First-principles data

At the RPBE on r2SCAN geometries level, Ta dissolved in hafnium (space group P6$_{3}$/mmc) (remark: the same calculation in r2SCAN missed its lab check on differences between solutes) shows an equilibrium activation energy for diffusion by the vacancy mechanism, relative to its most stable site of 3.19 eV.